DFT results

We ran HSE06 (relaxed in HSE06) on oxygen vacancy in amorphous In–Ga–Zn–O (In:Ga:Zn = 1:2:1) (structure 3, 171 atoms per cell, E_F = E_C, μ = ½E(O2)) (remark: a learned potential made the glass; not checked against measurements) and found that its formation energy of the most favorable site in the 0 charge state is 2.58 eV.